DFT results

compound & space group & system & method & remark & oxygen-17 hyperfine interaction tensor eigenvalue closest to zero [MHz] & ¹⁷O A-tensor eigenvalue of intermediate magnitude [MHz] & largest-magnitude principal value of the ¹⁷O hyperfine tensor [MHz] & core-polarization contribution to the ¹⁷O isotropic hyperfine coupling constant [MHz] \\
\hline
monoclinic O$_2$Zr & #14 & Co$_{Zr}$, charge 0, spin 5/2, about C1 symmetry, nucleus: O with 1 Co at 2.06 Å and 3 Zr at 2.13 to 2.24 Å, 2.06 Å from the atom with the most spin & hybrid DFT (HSE06) & - & -7.24 & -8.39 & -16.6 & 2.26 \\
monoclinic HfO$_2$ & #14 & Zr$_{Hf}$-Lu$_{Hf}$ pair, charge +1, spin 1, about C1 symmetry, nucleus: O with 2 Hf at 2.12 to 2.13 Å, 1 Zr at 2.17 Å and 1 O at 2.34 Å, 5.04 Å from the atom with the most spin & hybrid DFT (HSE06) & - & 9.20 & 9.83 & -101 & 31.5 \\
hafnon (HfO$_4$Si) & - & H$_{i}$-F$_{O}$ pair, charge +1, spin 1/2, about C1 symmetry, nucleus: O with 1 Si at 1.61 Å and 2 Hf at 2.15 to 2.25 Å, 2.06 Å from the atom with the most spin & hybrid DFT (HSE06) & this charge is never the stable one & -31.3 & -31.7 & -77.0 & 11.8 \\
MgO & - & Ti$_{Mg}$-Li$_{Mg}$ pair, charge 0, spin 1/2, about Cs symmetry, nucleus: O with 1 Ti at 2.05 Å, 4 Mg at 2.06 to 2.11 Å and 1 Li at 2.21 Å, 2.05 Å from the atom with the most spin & hybrid DFT (HSE06) & - & 5.37 & 6.29 & -8.07 & 2.17 \\
alpha-Al$_2$O$_3$ & - & Si$_{Al}$-C$_{O}$ pair, charge +2, spin 1/2, about C1 symmetry, nucleus: O with 3 Al at 1.88 to 2.00 Å and 1 Si at 1.92 Å, 2.75 Å from the atom with the most spin & hybrid DFT (HSE06) & - & -7.20 & -7.29 & -17.6 & 2.38 \\
cubic O$_3$Y$_2$ & #206 & O$_{i}$-O$_{i}$ pair, charge -1, spin 1/2, about C1 symmetry, nucleus: O with 1 O at 2.22 Å and 4 Y at 2.26 to 2.36 Å, 2.22 Å from the atom with the most spin & hybrid DFT (HSE06) & this charge is never the stable one & -10.9 & -11.6 & -191 & 51.5 \\
ordered Hf$_{0.5}$Zr$_{0.5}$O$_2$ & #7 & W$_{Hf}$-Al$_{Hf}$ pair, polar orthorhombic phase, Hf and Zr in alternate (001) planes, charge -2, spin 3/2, about C1 symmetry, nucleus: O with 1 Al at 1.87 Å and 2 Zr at 2.01 to 2.15 Å, 3.06 Å from the atom with the most spin & hybrid DFT (HSE06) & - & -3.53 & -3.62 & -7.50 & 0.84 \\
rutile SnO2 & P42/mnm & Cr on Sn's site, charge -1, spin 3/2, about D2h symmetry, nucleus: O with 1 Cr at 2.02 Å and 2 Sn at 2.03 to 2.04 Å, 2.02 Å from the atom with the most spin, mean of 4 alike & hybrid DFT (HSE06) & - & 0.86 & 3.44 & 5.43 & -0.20 \\
β-Ga2O3 & C2/m & K on Ga's site, charge -1, spin 1/2, on the Ga site with 6 O at a mean 2.00 Å, about C1 symmetry, nucleus: O with 3 Ga at 1.85 to 1.97 Å, 2.5 Å from the atom with the most spin & hybrid DFT (HSE06) & this charge is never the stable one & -12.5 & -12.8 & -75.1 & 17.5 \\
antiferrodistortive O$_3$SrTi & - & Tc$_{Ti}$, charge 0, spin 3/2, about C1 symmetry, nucleus: O with 1 Tc at 1.97 Å, 1 Ti at 1.99 Å and 3 Sr at 2.65 to 2.77 Å, 1.97 Å from the atom with the most spin & hybrid DFT (HSE06) & some of the distortion may be the host's own & -3.32 & -4.00 & 5.40 & 3.83 \\